{"compound": "amorphous InGaZnO4 of low density (5.53 g/cm³)", "system": "In atom (bonded to 5 O; 3.92 Å from the defect) at an O vacancy holding one H (charge -1; as H on metal; the missing O was bonded to 1 Ga and 2 Zn; nearest metals Ga at 1.8 Å, Zn at 2.1 Å, Zn at 2.6 Å, In at 2.9 Å and Ga at 3.1 Å)", "method": "LAK on r2SCAN geometries", "remark": "such values missed their lab check, which had only other elements; a learned potential made the glass; the structure isn't a minimum in HSE06; it may ionize in a larger cell; metals trap two of the electrons, and in HSE06 such forms are almost never as stable as charge +1; includes a lasting rearrangement of the glass", "quadrupole coupling constant C_Q of ¹¹⁵In [MHz]": 157}